Computed values

r²SCAN gives Zr$_{4}$VGa$_{3}$ (space group I4/mcm) an unsigned quadrupole coupling constant (QCC) of V of 5.35 MHz and a frequency of the uppermost V NQR line of 1.15 MHz. r²SCAN gives BaSrTi$_{2}$OSe$_{2}$F$_{2}$ (space group I4mm) an unsigned quadrupole coupling constant (QCC) of Sr of 16.5 MHz, a frequency of the uppermost Sr NQR line of 2.75 MHz, a principal EFG component V$_{zz}$ at the Ti site of 7.40 ×10²¹ V/m², an EFG asymmetry (Ti) of 0.04, an unsigned quadrupole coupling constant (QCC) of Ti of 44.2 MHz and a frequency of the uppermost Ti NQR line of 9.46 MHz. r²SCAN gives ordered Zr$_{0.5}$Ti$_{0.5}$V$_{2}$ (space group I-4m2) an unsigned quadrupole coupling constant (QCC) of Ti of 14.7 MHz, a frequency of the uppermost Ti NQR line of 3.16 MHz, a principal EFG component V$_{zz}$ at the V site of -1.46 ×10²¹ V/m², an EFG asymmetry (V) of 0.95, an unsigned quadrupole coupling constant (QCC) of V of 1.84 MHz and a frequency of the uppermost V NQR line of 0.355 MHz. r2SCAN+rVV10 gives La4GeAs2 (space group I-42d) an unsigned quadrupole coupling constant (QCC) of Ge of 12.2 MHz, a frequency of the uppermost Ge NQR line of 2.03 MHz, a principal EFG component V$_{zz}$ at the As site of 5.58 ×10²¹ V/m², an EFG asymmetry (As) of 0.22, an unsigned quadrupole coupling constant (QCC) of As of 41.9 MHz and a frequency of the uppermost As NQR line of 21.1 MHz.